Relaxed structures from a DFT study of interstitial Si near the interface of HfO2/SiO2 on Si(001)

They can include metastable forms and reference structures, such as a clean host or a free molecule. Learned potentials proposed many of the starting structures, and made any amorphous part.

A periodic cell (H4Hf33O130Si123, charge +2), relaxed in r2SCAN:
290
Lattice="10.8885 0 0 0 10.8885 0 1.0762 -0.3654 37.9438" pbc="T T T"
O 2.863 2.726 0.142
O 8.327 8.107 0.201
Si 9.472 9.261 0.244
Si 4.043 3.851 0.264
Si 1.6 1.727 0.396
Si 2.016 7.039 0.35
Si 4.115 9.381 0.391
Si 7.526 1.794 0.535
Si 7.213 6.959 0.479
Si 9.198 3.578 0.577
Si 0.257 8.143 1.522
Si 2.84 0.047 1.592
Si 5.691 2.778 1.628
Si 8.498 0.02 1.692
Si 3.043 5.46 1.702
Si 5.645 8.191 1.721
Si 0.112 2.764 1.834
Si 8.325 5.378 1.782
Si 4.287 1.375 2.951
Si 1.575 4.156 3.049
Si 9.801 6.792 2.978
Si 1.544 9.528 2.978
Si 7.048 9.572 3.021
Si 6.94 4.098 3.14
Si 4.355 6.803 3.109
Si 9.795 1.295 3.174
Si 8.419 8.168 4.347
Si 5.646 0.027 4.363
Si 2.945 2.738 4.354
Si 8.364 2.705 4.424
Si 0.231 5.489 4.423
Si 2.927 8.189 4.369
Si 5.66 5.467 4.515
Si 0.272 10.838 4.472
Si 4.301 9.544 5.744
Si 1.622 1.374 5.768
Si 6.996 1.363 5.766
Si 4.265 4.081 5.784
Si 9.749 4.092 5.756
Si 1.584 6.846 5.766
Si 7.072 6.841 5.783
Si 9.75 9.501 5.777
Si 2.968 0.022 7.14
Si 8.38 0.001 7.1
Si 0.232 2.732 7.116
Si 5.652 2.731 7.122
Si 2.926 5.473 7.121
Si 8.408 5.454 7.141
Si 0.222 8.163 7.146
Si 5.679 8.196 7.122
Si 4.329 1.383 8.509
Si 9.738 1.366 8.465
Si 1.578 4.117 8.482
Si 7.017 4.087 8.477
Si 4.314 6.81 8.477
Si 9.758 6.81 8.517
Si 1.59 9.532 8.481
Si 7.044 9.554 8.492
Si 11.086 -0.014 9.818
Si 8.364 2.718 9.836
Si 2.973 2.787 9.829
Si 5.664 5.442 9.849
Si 2.97 8.182 9.841
Si 5.712 0.036 9.86
Si 11.11 5.451 9.87
Si 8.387 8.182 9.861
Si 1.583 1.388 11.075
Si 9.704 4.09 11.189
Si 1.599 6.825 11.203
Si 7.004 6.822 11.205
Si 9.726 9.543 11.246
Si 4.361 9.552 11.185
Si 7.036 1.389 11.277
Si 4.332 4.11 11.27
Si 2.994 0.1 12.412
Si 11.08 2.664 12.432
Si 2.962 5.509 12.596
Si 8.335 5.46 12.568
Si 5.675 8.167 12.611
Si 11.148 8.203 12.565
Si 8.365 -0.003 12.656
Si 5.689 2.748 12.678
Si 1.565 4.016 13.725
Si 1.699 9.621 13.759
Si 9.804 1.337 13.923
Si 9.837 6.746 13.899
Si 4.315 1.308 13.956
Si 4.226 6.932 14.041
Si 7.053 4.127 14.068
Si 7.008 9.529 14.08
Si 2.654 2.499 15.099
Si 10.99 5.128 15.125
Si 0.566 0.194 15.164
Si 8.753 2.94 15.235
Si 8.313 7.885 15.232
Si 5.769 5.727 15.293
Si 3.289 8.786 15.261
Si 5.131 10.386 15.284
O 1.584 1.383 15.636
O 9.864 4.066 15.723
O 6.977 6.918 15.886
H 0.859 5.805 16.198
O 3.064 3.332 16.433
O 8.2 2.132 16.54
O 11.164 10.249 16.553
H 5.448 -0.058 16.673
O 2.486 8.69 16.717
O 5.147 5.48 16.778
O 8.627 7.995 17.085
Si 6.905 7.674 17.516
Si 1.268 9.405 17.547
O 6.443 3.511 17.794
Si 7.827 2.678 18.028
Si 2.572 3.363 17.985
O 9.993 5.889 17.979
O 1.042 3.96 18.073
Si 5.306 4.601 18.146
O 11.165 8.249 18.132
Si 9.806 7.45 18.294
O 9.18 3.465 18.507
O 2.664 1.883 18.59
O 3.815 4.208 18.646
Si 10.477 4.457 18.673
O 1.896 10.275 18.737
O 7.362 1.505 19.001
O 6.019 5.526 19.265
Si 2.046 0.776 19.594
O 8.969 7.738 19.646
O 11.437 1.318 19.925
O 6.651 10.055 20.018
O 10.709 4.771 20.215
Si 7.496 0.546 20.3
O 9.106 0.302 20.404
Si 6.41 5.217 20.836
O 2.913 0.598 20.927
Si 10.351 1.065 21.078
O 7.844 4.546 21.087
Si 9.197 8.038 21.267
O 5.268 4.212 21.417
Hf 5.958 8.851 21.428
O 6.422 6.721 21.451
O 10.403 8.986 21.497
O 3.215 5.783 21.631
O 7.057 1.191 21.694
O 4.101 8.239 21.695
O 10.004 2.454 21.908
Hf 9.729 4.489 21.87
O 9.333 6.618 22.081
O 1.53 7.736 22.13
O 7.883 8.625 22.093
O 2.871 3.159 22.186
Si 3.874 4.413 22.191
Si 3.001 7.231 22.316
O 10.961 0.293 22.361
O 5.267 10.366 22.624
Hf 3.202 1.077 22.857
Hf 0.684 9.264 23.117
O 11.302 4.826 23.153
Hf 7.594 6.707 23.34
O 2.566 9.982 23.332
Hf 6.53 0.891 23.608
O 1.577 1.819 23.727
O 4.913 2.039 23.657
O 3.816 4.691 23.83
O 6.465 5.094 23.756
O 8.859 4.884 23.934
O 5.861 7.708 23.935
Hf 10.421 1.56 23.994
O 8.38 2.009 24.017
O 3.35 7.29 23.997
Hf 1.869 3.828 24.187
Hf 4.397 9.277 24.21
O 11.45 7.835 24.634
O 10.631 10.617 24.746
Hf 10.425 6.032 24.754
O 8.736 7.461 24.802
Hf 5.026 5.991 24.94
O 6.233 10.152 24.903
Hf 7.48 3.643 24.962
O 3.739 0.366 25.12
O 11.008 3.102 25.266
O 1.383 5.496 25.472
O 6.569 1.683 25.618
O 5.594 4.089 25.823
O 2.73 3.017 25.896
Hf 4.596 2.265 26.009
Hf 2.128 7.339 25.98
O 3.705 8.759 26.07
O 6.68 6.289 26.283
O 3.744 6.042 26.484
O 8.6 9.738 26.541
O 9.797 6.006 26.624
Hf 8.284 7.577 26.806
Hf 10.495 10.44 26.795
Hf 6.791 10.605 26.792
O 1.46 0.787 26.872
O 7.995 3.752 26.858
O 1.238 9.115 26.869
Hf 2.998 10.456 26.941
O 9.928 1.478 27.01
Hf 0.941 2.722 27.163
O 4.769 0.664 27.417
O 6.487 8.764 27.587
Hf 6.472 4.846 27.804
O 5.021 3.242 28.05
O 1.889 6.922 28.054
O 9.913 7.921 28.091
O 7.344 1.044 28.225
O 10.394 3.919 28.206
O 2.303 3.769 28.312
Hf 8.867 2.499 28.368
Hf 3.261 5.536 28.47
O 7.969 6.121 28.511
Hf 9.909 5.843 28.784
O 5.182 6.249 28.825
O 2.738 9.69 28.886
O 10.593 10.344 28.875
Hf 11.665 8.518 28.996
Hf 5.658 1.711 29.245
O 0.925 1.871 29.342
O 7.259 3.444 29.38
Hf 5.755 8.217 29.399
O 5.439 10.412 29.73
O 3.737 1.457 29.884
O 11.074 6.909 30.124
Hf 2.372 2.934 30.207
O 9.276 1.902 30.263
O 2.952 5.067 30.37
O 7.355 8.109 30.393
Hf 3.605 10.315 30.528
Hf 10.886 0.497 30.591
O 9.509 4.671 30.735
O 4.37 8.391 30.86
O 11.757 9.354 30.896
O 5.82 2.511 31.225
Hf 7.901 3.245 31.381
O 1.942 0.843 31.6
O 1.04 3.689 31.615
Si 10.56 4.49 31.945
Si 7.694 8.373 31.953
O 3.469 3.341 32.095
O 7.062 4.925 32.076
Hf 11.148 7.845 32.149
O 9.157 7.817 32.22
O 9.863 0.107 32.273
O 2.378 7.186 32.257
O 7.457 9.933 32.278
Si 4.817 2.578 32.516
Hf 2.495 5.162 32.456
O 7.771 1.693 32.597
O 11.219 5.79 32.629
O 3.209 9.813 32.676
O 6.479 7.58 32.787
Si 8.381 0.238 32.902
O 4.264 1.087 32.884
O 4.71 5.918 32.949
Si 2.746 0.454 32.986
O 9.749 3.566 33.044
Hf 4.045 7.921 32.96
Si 6.36 5.919 33.105
O 5.434 3.298 33.843
O 11.191 8.703 33.933
O 1.928 0.75 34.312
O 2.421 5.178 34.417
O 8.226 0.052 34.524
O 7.174 5.81 34.516
Si 9.972 3.416 34.706
O 3.399 7.597 34.813
O 11.496 2.857 35.054
O 8.775 2.492 35.238
O 9.249 7.447 35.247
O 3.477 2.526 35.328
O 9.633 4.89 35.265
Si 1.947 1.937 35.428
Si 5.102 2.785 35.369
Si 2.426 6.432 35.434
Si 10.746 8.119 35.36
Si 7.796 1.227 35.544
O 6.185 1.559 35.532
Si 8.482 6.036 35.465
O 11.812 6.962 35.74
O 5.431 3.802 36.608
O 10.801 9.212 36.596
O 1.857 1.258 36.902
O 2.867 5.87 36.9
O 8.159 0.767 37.045
O 7.873 5.968 36.975
H 5.842 9.591 37.128
H 10.771 3.65 37.2
O 4.109 7.879 37.867

A periodic cell (H4Hf33O130Si123, charge +2), relaxed in r2SCAN:
290
Lattice="10.8885 0 0 0 10.8885 0 1.0762 -0.3654 37.9438" pbc="T T T"
O 2.85 2.724 0.165
Si 4.034 3.843 0.249
O 8.319 8.104 0.219
Si 9.466 9.252 0.225
Si 2.012 7.027 0.329
Si 1.589 1.718 0.385
Si 4.111 9.377 0.383
Si 7.52 1.783 0.519
Si 7.208 6.947 0.463
Si 9.195 3.57 0.564
Si 0.252 8.131 1.529
Si 2.834 0.04 1.599
Si 5.684 2.766 1.634
Si 8.488 0.011 1.698
Si 3.033 5.451 1.709
Si 5.637 8.182 1.723
Si 0.099 2.753 1.839
Si 8.322 5.365 1.783
Si 4.277 1.369 2.95
Si 1.564 4.146 3.044
Si 9.791 6.783 2.972
Si 1.533 9.521 2.976
Si 7.038 9.561 3.019
Si 6.93 4.092 3.136
Si 4.343 6.798 3.106
Si 9.781 1.288 3.176
Si 5.635 0.02 4.374
Si 2.933 2.728 4.369
Si 8.349 2.701 4.44
Si 0.216 5.478 4.434
Si 2.914 8.185 4.383
Si 8.408 8.156 4.36
Si 5.647 5.457 4.521
Si 0.258 10.827 4.483
Si 1.605 1.364 5.775
Si 6.98 1.356 5.773
Si 4.255 4.075 5.789
Si 9.734 4.087 5.766
Si 1.568 6.837 5.771
Si 7.057 6.827 5.789
Si 4.287 9.54 5.751
Si 9.737 9.49 5.782
Si 8.364 -0.009 7.115
Si 0.215 2.722 7.134
Si 5.635 2.724 7.144
Si 2.913 5.464 7.135
Si 5.663 8.185 7.137
Si 2.951 0.013 7.163
Si 8.392 5.446 7.167
Si 0.205 8.155 7.167
Si 4.307 1.377 8.527
Si 9.717 1.356 8.474
Si 1.563 4.11 8.488
Si 6.999 4.078 8.498
Si 4.293 6.807 8.488
Si 9.74 6.808 8.538
Si 1.568 9.526 8.501
Si 7.026 9.544 8.498
Si 11.055 -0.02 9.848
Si 5.69 0.019 9.878
Si 8.349 2.7 9.865
Si 2.943 2.779 9.857
Si 5.645 5.444 9.871
Si 11.103 5.442 9.889
Si 2.948 8.177 9.869
Si 8.366 8.185 9.89
Si 1.549 1.38 11.103
Si 9.695 4.08 11.193
Si 1.581 6.821 11.229
Si 6.98 6.827 11.221
Si 4.347 9.535 11.206
Si 7.026 1.349 11.293
Si 4.309 4.105 11.278
Si 9.702 9.544 11.286
Si 2.961 0.082 12.439
Si 11.046 2.655 12.485
Si 2.958 5.514 12.626
Si 8.355 5.476 12.559
Si 11.109 8.178 12.604
Si 8.324 -0.036 12.733
Si 5.668 2.719 12.66
Si 5.67 8.185 12.655
Si 1.529 4.045 13.743
Si 1.669 9.599 13.783
Si 9.73 6.813 13.943
Si 4.284 1.308 13.958
Si 9.759 1.331 13.988
Si 7.034 4.125 13.971
Si 4.24 6.923 14.067
Si 6.991 9.476 14.181
Si 2.627 2.518 15.103
Si 10.941 5.196 15.109
Si 0.549 0.184 15.211
Si 8.696 3.01 15.237
Si 5.87 5.741 15.264
Si 3.275 8.773 15.29
Si 5.096 10.401 15.291
Si 8.23 7.832 15.485
O 1.564 1.392 15.626
O 9.837 4.105 15.697
O 7.046 6.743 15.799
H 0.84 5.838 16.182
O 3.066 3.314 16.445
O 8.027 2.36 16.57
O 5.142 5.236 16.634
O 11.182 10.264 16.608
H 5.385 -0.037 16.682
O 2.459 8.662 16.731
O 8.896 8.097 16.962
Si 1.265 9.387 17.597
Si 2.582 3.377 17.992
O 10.024 5.928 17.999
Si 7.89 2.8 18.126
O 1.089 4.019 18.09
Si 5.274 4.663 18.114
O 6.579 3.765 18.227
Si 9.771 7.517 18.223
O 11.203 8.264 18.264
O 9.312 3.461 18.538
O 2.697 1.911 18.617
O 3.817 4.246 18.655
Si 10.537 4.538 18.693
O 1.964 10.287 18.735
Si 5.259 7.528 18.892
O 7.431 1.559 19
O 5.757 5.857 19.254
Si 2.074 0.783 19.595
O 8.946 7.76 19.619
O 0.574 1.323 19.916
O 6.659 10.176 20.023
O 10.771 4.825 20.247
Si 7.527 0.626 20.314
O 9.125 0.333 20.432
O 2.931 0.594 20.93
O 7.844 4.584 20.918
Si 6.405 5.246 20.864
Si 10.38 1.093 21.074
Si 9.17 8.039 21.22
O 5.253 4.211 21.319
Hf 5.958 8.869 21.314
O 6.381 6.708 21.516
O 10.366 8.983 21.539
O 3.279 5.836 21.602
O 7.083 1.293 21.699
Hf 9.736 4.527 21.85
O 10.026 2.486 21.901
O 4.134 8.303 21.982
O 7.84 8.617 22.049
O 2.866 3.176 22.141
Si 3.873 4.42 22.149
O 9.288 6.62 22.06
O 1.541 7.744 22.135
O 10.985 0.314 22.354
Si 2.995 7.226 22.388
O 5.205 10.468 22.587
Hf 3.226 1.06 22.853
O 11.307 4.845 23.137
Hf 0.666 9.273 23.122
Hf 7.59 6.739 23.37
O 2.534 10.004 23.364
Hf 6.511 0.912 23.578
O 1.592 1.837 23.72
O 4.912 2.091 23.667
O 6.478 5.081 23.726
O 3.829 4.687 23.788
O 8.863 4.9 23.925
Hf 10.43 1.573 23.976
O 8.397 2.029 24.018
O 5.869 7.669 24.041
O 3.317 7.226 24.055
Hf 4.42 9.246 24.122
Hf 1.878 3.831 24.166
O 11.454 7.829 24.637
O 10.622 10.623 24.733
Hf 10.436 6.028 24.759
O 8.761 7.477 24.814
O 6.25 10.142 24.848
Hf 5.032 5.959 24.946
Hf 7.497 3.646 24.955
O 3.756 0.397 25.105
O 11.011 3.119 25.252
O 1.391 5.491 25.473
O 6.576 1.667 25.607
O 5.606 4.075 25.814
O 2.734 3.035 25.886
Hf 4.595 2.254 25.974
Hf 2.142 7.34 25.97
O 3.702 8.775 26.018
O 6.716 6.25 26.281
O 3.761 6.034 26.497
O 8.605 9.735 26.54
O 9.796 5.989 26.628
Hf 6.791 10.602 26.742
Hf 8.289 7.574 26.808
Hf 10.503 10.44 26.776
O 1.466 0.79 26.853
O 7.999 3.733 26.862
O 1.239 9.113 26.861
Hf 3.011 10.456 26.897
O 9.94 1.477 26.995
Hf 0.947 2.725 27.137
O 4.773 0.662 27.404
O 6.485 8.756 27.562
Hf 6.481 4.835 27.805
O 5.02 3.249 28.055
O 1.903 6.919 28.057
O 9.921 7.909 28.086
O 7.345 1.028 28.203
O 10.398 3.904 28.207
O 2.3 3.765 28.311
Hf 8.871 2.481 28.351
Hf 3.273 5.528 28.462
O 7.977 6.107 28.524
Hf 9.915 5.831 28.772
O 5.192 6.247 28.826
O 2.749 9.683 28.858
O 10.597 10.337 28.865
Hf 11.676 8.513 28.976
Hf 5.66 1.7 29.217
O 0.929 1.859 29.344
O 7.262 3.422 29.377
Hf 5.759 8.22 29.376
O 5.435 10.398 29.718
O 3.742 1.446 29.882
O 11.078 6.905 30.122
Hf 2.378 2.921 30.194
O 9.274 1.883 30.26
O 2.962 5.058 30.372
O 7.361 8.119 30.375
Hf 3.597 10.304 30.504
Hf 10.888 0.488 30.574
O 9.512 4.653 30.738
O 4.372 8.379 30.852
O 0.89 9.347 30.882
O 5.829 2.488 31.221
Hf 7.905 3.224 31.364
O 1.949 0.833 31.599
O 1.048 3.68 31.612
Si 10.566 4.478 31.941
Si 7.699 8.37 31.935
O 3.474 3.328 32.092
O 7.07 4.907 32.072
Hf 11.153 7.833 32.118
O 9.161 7.815 32.211
O 9.872 0.09 32.27
O 2.38 7.176 32.251
O 7.458 9.926 32.278
Hf 2.499 5.15 32.435
Si 4.823 2.565 32.505
O 7.784 1.688 32.61
O 11.22 5.781 32.625
O 3.219 9.803 32.674
O 6.487 7.568 32.769
Si 8.392 0.227 32.893
O 4.27 1.083 32.905
O 4.717 5.907 32.941
Hf 4.052 7.912 32.93
Si 2.755 0.442 32.978
O 9.764 3.554 33.05
Si 6.365 5.91 33.086
O 5.438 3.291 33.836
O 11.2 8.688 33.92
O 1.935 0.738 34.308
O 2.425 5.164 34.408
O 8.237 0.039 34.522
O 7.178 5.804 34.505
Si 9.979 3.406 34.699
O 3.411 7.59 34.804
O 11.501 2.849 35.063
O 3.482 2.513 35.343
O 8.788 2.482 35.253
O 9.636 4.878 35.272
O 9.257 7.435 35.251
Si 10.757 8.105 35.339
Si 1.951 1.927 35.416
Si 5.105 2.774 35.353
Si 8.485 6.025 35.448
Si 2.437 6.425 35.41
Si 7.802 1.217 35.529
O 6.191 1.554 35.533
O 11.825 6.959 35.746
O 5.427 3.789 36.605
O 10.798 9.2 36.587
O 1.853 1.248 36.898
O 2.875 5.86 36.886
O 8.152 0.751 37.039
O 7.872 5.961 36.964
H 5.833 9.585 37.119
H 10.782 3.649 37.197
O 4.102 7.874 37.876

A periodic cell (H4Hf33O130Si123, charge +1, net moment 1 μB), relaxed in r2SCAN:
290
Lattice="10.8885 0 0 0 10.8885 0 1.0762 -0.3654 37.9438" pbc="T T T"
O 2.857 2.762 0.152
O 8.325 8.141 0.202
Si 9.47 9.293 0.226
Si 4.041 3.882 0.252
Si 2.018 7.073 0.342
Si 1.596 1.758 0.395
Si 4.118 9.418 0.384
Si 7.524 1.824 0.535
Si 7.209 6.992 0.467
Si 9.199 3.609 0.572
Si 0.257 8.177 1.523
Si 2.842 0.081 1.594
Si 5.689 2.812 1.633
Si 8.5 0.051 1.695
Si 3.044 5.494 1.704
Si 5.646 8.227 1.721
Si 0.11 2.797 1.839
Si 8.326 5.41 1.778
Si 4.285 1.41 2.949
Si 1.575 4.19 3.044
Si 9.799 6.825 2.969
Si 1.543 9.563 2.974
Si 7.049 9.605 3.019
Si 6.94 4.135 3.136
Si 4.356 6.839 3.105
Si 9.794 1.327 3.175
Si 5.646 0.063 4.366
Si 8.362 2.741 4.431
Si 2.945 2.772 4.361
Si 0.228 5.523 4.424
Si 2.926 8.225 4.373
Si 8.42 8.199 4.352
Si 0.272 -0.018 4.478
Si 5.66 5.502 4.518
Si 4.301 9.581 5.743
Si 1.621 1.408 5.769
Si 6.994 1.397 5.766
Si 4.266 4.117 5.783
Si 9.749 4.128 5.758
Si 1.582 6.879 5.763
Si 7.073 6.872 5.784
Si 9.75 9.532 5.776
Si 8.376 0.031 7.104
Si 2.969 0.057 7.15
Si 0.231 2.766 7.122
Si 5.652 2.769 7.13
Si 2.926 5.508 7.125
Si 5.679 8.23 7.126
Si 8.409 5.488 7.154
Si 0.221 8.196 7.154
Si 4.33 1.42 8.513
Si 9.729 1.399 8.458
Si 7.015 4.124 8.486
Si 1.578 4.154 8.482
Si 4.312 6.849 8.475
Si 9.759 6.846 8.527
Si 1.587 9.567 8.483
Si 7.043 9.582 8.496
Si 11.068 0.019 9.818
Si 8.365 2.746 9.846
Si 2.972 2.826 9.836
Si 2.971 8.221 9.848
Si 5.712 0.068 9.867
Si 5.666 5.493 9.858
Si 11.115 5.484 9.884
Si 8.383 8.213 9.881
Si 1.571 1.419 11.058
Si 9.698 4.124 11.189
Si 1.608 6.864 11.208
Si 7.005 6.855 11.23
Si 4.372 9.575 11.189
Si 7.046 1.403 11.283
Si 4.337 4.152 11.267
Si 9.723 9.579 11.26
Si 2.972 0.125 12.394
Si 11.079 2.697 12.435
Si 8.352 5.487 12.591
Si 2.988 5.565 12.608
Si 5.703 8.237 12.643
Si 11.132 8.216 12.575
Si 8.35 0.005 12.699
Si 5.701 2.782 12.659
Si 1.546 4.091 13.701
Si 1.687 9.647 13.748
Si 4.285 1.365 13.9
Si 9.809 1.363 13.927
Si 9.756 6.853 13.916
Si 4.276 6.972 14.05
Si 7.031 4.15 14.063
Si 7.028 9.54 14.172
Si 2.644 2.573 15.064
Si 10.959 5.225 15.078
Si 0.584 0.229 15.179
Si 8.758 2.985 15.228
Si 3.302 8.827 15.234
Si 5.103 10.473 15.223
Si 5.876 5.829 15.332
Si 8.287 7.894 15.457
O 1.591 1.443 15.604
O 9.868 4.122 15.671
O 7.105 6.815 15.756
H 0.872 5.849 16.152
O 3.089 3.4 16.384
H 5.338 0.073 16.616
O 8.264 2.187 16.567
O 11.229 10.297 16.575
O 5.125 5.529 16.741
O 2.525 8.724 16.696
O 9.027 8.107 16.908
Si 1.326 9.433 17.561
O 6.538 3.643 17.738
Si 7.908 2.82 18.027
Si 2.661 3.423 17.952
O 10.143 5.968 18.006
O 1.137 4.007 18.107
Si 5.371 4.708 18.108
Si 9.867 7.547 18.192
O 11.284 8.314 18.258
O 2.818 1.926 18.519
O 9.28 3.569 18.486
O 3.892 4.257 18.62
Si 6.827 9.759 18.553
Si 10.579 4.548 18.681
O 1.99 10.345 18.707
O 7.447 1.746 19.121
O 6.029 5.544 19.316
O 5.701 8.852 19.345
Si 2.198 0.839 19.534
O 9.009 7.826 19.575
O 0.768 1.482 19.958
O 9.352 0.409 20.23
Si 7.723 0.529 20.181
O 10.759 4.791 20.252
O 3.081 0.589 20.851
Si 6.365 5.155 20.851
Si 10.528 1.14 21.036
O 7.811 4.519 21.149
Si 9.133 8.026 21.201
Hf 5.819 8.701 21.28
O 5.242 4.118 21.427
O 6.275 6.619 21.569
O 10.274 8.998 21.631
O 7.255 0.937 21.669
O 3.195 5.72 21.698
O 10.078 2.465 21.92
Hf 9.725 4.504 21.856
O 7.745 8.586 21.912
O 9.255 6.608 22.033
O 4.06 8.183 22.009
O 2.822 3.105 22.175
Si 3.857 4.327 22.205
O 1.466 7.661 22.184
O 11.096 0.307 22.305
Si 2.913 7.12 22.441
O 5.251 10.309 22.543
Hf 3.169 0.996 22.796
Hf 11.528 9.237 23.145
O 11.293 4.844 23.166
Hf 7.544 6.628 23.336
O 2.529 9.939 23.303
Hf 6.563 0.781 23.522
O 4.916 1.948 23.562
O 1.598 1.791 23.769
O 6.459 4.992 23.832
Hf 10.43 1.535 23.947
O 3.829 4.556 23.864
O 8.85 4.874 23.94
O 8.398 1.98 23.991
O 3.275 7.146 24.099
O 5.835 7.586 24.061
Hf 4.4 9.169 24.121
Hf 1.825 3.802 24.192
O 11.429 7.819 24.689
O 10.595 10.586 24.711
Hf 10.411 6.027 24.762
O 8.694 7.449 24.783
O 6.221 10.101 24.853
O 3.722 0.316 25.041
Hf 7.496 3.58 25.002
Hf 5.014 5.894 25.002
O 10.975 3.063 25.256
O 6.571 1.628 25.532
O 1.346 5.457 25.511
Hf 4.53 2.187 25.699
O 2.706 2.998 25.916
O 5.578 3.981 25.934
Hf 2.131 7.299 26.029
O 3.686 8.763 26.031
O 6.673 6.257 26.334
O 3.743 6.001 26.529
O 8.581 9.76 26.518
O 9.74 5.979 26.62
Hf 6.799 -0.253 26.736
O 1.431 0.765 26.83
Hf 8.266 7.578 26.785
Hf 10.501 10.411 26.781
O 7.976 3.736 26.9
O 1.256 9.112 26.873
Hf 2.998 10.467 26.898
O 9.906 1.441 27.026
Hf 0.921 2.707 27.163
O 4.667 0.888 27.343
O 6.468 8.808 27.548
Hf 6.49 4.9 27.895
O 9.949 7.93 28.018
O 1.933 6.9 28.092
O 7.243 1.112 28.182
O 10.364 3.901 28.204
O 2.215 3.786 28.331
Hf 8.854 2.477 28.368
O 4.882 3.666 28.468
Hf 3.366 5.462 28.507
O 7.994 6.161 28.562
Hf 9.925 5.843 28.754
O 5.209 6.381 28.859
O 2.748 9.72 28.858
O 10.592 10.326 28.866
Hf 11.698 8.504 28.971
Hf 5.574 1.864 29.194
O 0.907 1.853 29.342
O 7.278 3.451 29.398
Hf 5.75 8.323 29.383
O 5.383 10.478 29.655
O 3.708 1.498 29.9
O 11.039 6.931 30.117
Hf 2.335 2.958 30.204
O 9.255 1.868 30.27
O 2.884 5.101 30.395
O 7.368 8.215 30.364
Hf 3.579 10.355 30.512
Hf 10.875 0.481 30.576
O 9.515 4.653 30.743
O 4.383 8.463 30.884
O 0.904 9.356 30.878
O 5.834 2.485 31.234
Hf 7.906 3.232 31.384
O 1.923 0.853 31.606
O 1.034 3.677 31.658
Si 7.693 8.404 31.934
Si 10.557 4.496 31.957
O 3.482 3.369 32.078
O 7.055 4.916 32.075
Hf 11.144 7.857 32.121
O 9.152 7.84 32.208
O 9.864 0.084 32.276
O 2.375 7.202 32.256
O 7.44 9.948 32.323
Si 4.814 2.585 32.505
Hf 2.493 5.175 32.458
O 7.794 1.706 32.639
O 11.215 5.806 32.623
O 6.481 7.582 32.746
O 3.188 9.83 32.697
Si 8.393 0.242 32.919
O 4.242 1.108 32.896
O 4.707 5.935 32.949
Hf 4.039 7.946 32.939
Si 2.727 0.467 32.989
O 9.743 3.588 33.069
Si 6.357 5.932 33.083
O 5.431 3.306 33.837
O 11.192 8.714 33.918
O 1.912 0.777 34.317
O 2.413 5.198 34.429
O 8.253 0.066 34.549
O 7.173 5.837 34.501
Si 9.967 3.442 34.72
O 3.401 7.624 34.812
O 11.492 2.886 35.074
O 9.248 7.473 35.245
O 3.475 2.542 35.338
O 8.776 2.518 35.271
O 9.626 4.916 35.284
Si 10.748 8.142 35.344
Si 1.942 1.962 35.429
Si 5.102 2.798 35.358
Si 2.428 6.462 35.427
Si 7.799 1.246 35.549
O 6.186 1.574 35.534
Si 8.474 6.064 35.454
O 11.814 6.994 35.75
O 5.431 3.819 36.599
O 10.795 9.242 36.582
O 1.853 1.283 36.907
O 2.869 5.902 36.9
O 7.858 6.009 36.966
O 8.146 0.786 37.057
H 5.841 9.625 37.119
H 10.779 3.683 37.201
O 4.111 7.914 37.87
